[DFT-HSE06] Ba2GaNbO6 (space group Fm-3m) (remark: doubtful): conduction-band effective mass = 1.55 m_e
[DFT-PBEsol] AsKLiRb (space group P21/m, monoclinic): conduction-band effective mass = 0.15 m_e